DFT results

Compound; Space group; Functional; Result
PdCr2O6; Pnnm, no. 58; r2SCAN+U; "largest atomic magnetic moment 1.75 Bohr magnetons; magnetization 0.00 T; ferromagnetic stabilization energy relative to the lowest competing magnetic order -3 meV per magnetic atom"
Ti5RhSb2; I4/mcm; DFT (r2SCAN); magnetic moment 0.00 Bohr magnetons per atom
Ti2In2N; P-3m1; DFT (r2SCAN); enthalpy of formation -0.84 eV/atom
MgCoZn; Imma, no. 74; DFT (r2SCAN); "density 5.70 g/cm3; formation energy ΔEcp relative to the most competing phases -2 meV atom⁻¹; cohesive energy 2.72 eV/atom; D(EF) 0.36 per eV per atom"